r²SCAN predicts that N trapped at a vacancy in Al (Fm-3m) (N next to 4 Al) has a nearest N–Al separation of 1.84 Å, a separation between N and the nearest non-vacant Al site of the ideal lattice of 1.67 Å and a N displacement from the center of the nearest Al vacancy of 3.2 Å. r²SCAN predicts that interstitial N in NiAl (Pm-3m, no. 221) (another low-energy site, N with 2 Al and 4 Ni neighbors, 1.43 Å from the nearest ideal Al lattice position) has a nearest N–Al separation of 1.78 Å and a nearest N–Ni separation of 2.01 Å.